First-principles data

Sr₂ZrHfO₆ in P4/mmm, lattice fixed to that of Ba₂ZrHfO₆ / HSE06@PBE / calculated direct gap E_g,dir 5.283 eV
Sb₂Te₃ (diantimony tritelluride), ultrathin sheet, isotropic in-plane strain of +3% / PBEsol (remark: without LO-TO splitting) / highest phonon wavenumber at q = 0 (without LO–TO splitting) 166 cm⁻¹
rock-salt TiN in Fm-3m / PBEsol / c44 172.6 GPa / Hill-averaged Poisson ratio 0.226 / longitudinal sound speed in the polycrystalline material 10.23 km/s / polycrystalline shear wave velocity 6.089 km/s / θ_D from the mean sound velocity 953.5 K [experiment: C44 = 163 GPa (cubic), Poisson's ratio = 0.19 (cubic), longitudinal speed of sound = 9.4 km/s (Brillouin scattering), transverse speed of sound = 5.72 km/s (Brillouin scattering), Debye temperature = 650 K]
Pt₂Ir₂SiGe₃ in Pm / LDA / volume per atom 15.3 Å3/atom
Se (elemental selenium) in C2/m / PBEsol / Fermi velocity averaged over the Fermi surface 5.999 10⁵ m/s
In₂AlSb₃ in P3m1 / PBE / calculated E_gap 0.18 eV
LaSi₂NbO₈ in I4̄m2, lattice fixed to that of YSi₂NbO₈ / HSEsol / calculated E_gap 3.82 eV
MgZnO₂ in Pmn2₁, biaxially strained by +1% in the (001) plane / SevenNet-l3i5 (machine-learned potential) / volume per atom 13.0 Å3/atom